First-principles data

- a-TiSi2O6, one NO molecule, at one cell's bottleneck, in a ring of 7 Si and 7 O atoms, centred 1.76 Å from the nearest atom of the undisturbed glass, closest contact N to O 2.48 Å: r2SCAN+rVV10 (remark: a learned potential made the glass; the search can miss sites where the gas takes an electron or reacts) jump length across the barrier 6.3 Å, maximum net host-atom displacement Δr_max for the jump 0.7 Å, migration energy E_m for that individual jump from its shallower side, computed with coarser settings 0.79 eV, saddle-point energy of that single hop relative to its lower-energy endpoint (lower-precision settings) 0.97 eV